Simulation summary

With r2SCAN+rVV10, we obtain for scheelite LuNbO4 (I41/a) a total magnetic moment per atom of 0.00 Bohr magnetons per atom.
Calculations on RbFe₄Ni₃As₂ (R-3m) with r2SCAN yield a total magnetic moment per atom of 1.33 Bohr magnetons per atom.